Computed values

crystal & case & method & remark & Bader charge on K for defect charge state q = +1 [e] \\
\hline
clausthalite (lead monoselenide) & $\mathrm{K_{i}}$ center & r²SCAN+rVV10 & the guest may have taken a host atom's site & 0.76 \\